{"compound": "TaV7", "space_group": "I4/mmm", "system": "at 12 GPa", "method": "HISS", "calculated band gap [eV]": 0.00}
{"compound": "RaN2", "space_group": "C2/c", "system": "+1.5% biaxial strain in the (010) plane, other dimensions held", "method": "r²SCAN", "mean distance to the nearest neighbour [Å]": 1.737, "shortest distance from Ra to its first shell of neighbours [Å]": 2.752, "longest distance from Ra to its first shell of neighbours [Å]": 3.153}
{"compound": "Co8P8Te5Se3", "space_group": "P1", "system": "-3% biaxial strain in the (001) plane", "method": "r²SCAN", "hole mass (harmonic mean over directions) [m_e]": 0.451, "energy relative to the unstrained cell [meV/atom]": 32.66, "mean in-plane stress, positive in tension [GPa]": -11.53}
{"compound": "ordered Zr0.5Ti0.5Se2", "space_group": "C2", "method": "HSE12s+SOC", "calculated smallest direct gap [eV]": 0.417}
{"compound": "Cs2NiBrCl5", "space_group": "I4mm", "system": "-1.2% biaxial strain in the (001) plane", "method": "r²SCAN", "volume [Å³/atom]": 29.9}
{"compound": "YAgSe2", "space_group": "P-421m", "method": "PET-OMat-S+D3(BJ) (machine-learned potential)", "shear modulus (Hill average) [GPa]": 28.45, "Young's modulus (Hill average) [GPa]": 72.72, "elastic constant C11 [GPa]": 89.51, "elastic constant C12 [GPa]": 40.53, "elastic constant C13 [GPa]": 40.52, "elastic constant C33 [GPa]": 71.75}
{"compound": "ordered In0.25Ga0.75Sb0.5As0.5", "space_group": "P3m1", "system": "+2.4% uniaxial strain along [1-100]", "method": "r²SCAN", "mean transverse strain [%]": -0.543}
{"compound": "HfMnPtRh", "space_group": "F-43m", "method": "PET-OMat-S (machine-learned potential)", "energy of formation [eV/atom]": -0.68}
{"compound": "Ti3Ru4Ni2Al3", "space_group": "P-3m1", "system": "P-3m1 order with 33% unlike pairs", "method": "r²SCAN", "volume [Å³/atom]": 13.5}
{"compound": "Zn7S3Se4", "space_group": "Imm2", "system": "+0.5% biaxial strain in the (001) plane", "method": "r²SCAN", "lattice constant a [Å]": 3.942, "lattice constant b [Å]": 27.64, "lattice constant c [Å]": 5.500, "density [g/cm³]": 4.820, "mean distance to the nearest neighbour [Å]": 2.382, "shortest distance from Se to its first shell of neighbours [Å]": 2.431}
{"compound": "TaTe3Se", "space_group": "Ama2", "method": "r²SCAN", "bulk modulus [GPa]": 40}
{"compound": "W2Mo", "space_group": "Cmcm", "system": "+2.4% biaxial strain in the (001) plane, other dimensions held", "method": "r2SCAN+SOC", "density of states within about 0.2 eV of the Fermi level [states/eV per atom]": 0.430}
{"compound": "C10H4Br2N4S4", "space_group": "P21/c", "system": "at 2 GPa", "method": "r2SCAN+D3(BJ)", "remark": "without LO-TO splitting", "top optical phonon [cm-1]": 3250}
{"compound": "Pb2ZrO2Se2", "space_group": "I4/mmm", "system": "+3% uniaxial strain along [110], other dimensions held", "method": "HSE", "mean electron mass [m_e]": 0.30}
{"compound": "La2SiO5", "space_group": "C2/c", "system": "-1.5% biaxial strain in the (001) plane", "method": "AM05", "hole mass (harmonic mean over directions) [m_e]": 2.598}
{"compound": "Mo5Ag3", "space_group": "Cmm2", "method": "GGA-PBEsol", "calculated band gap [eV]": 0.00}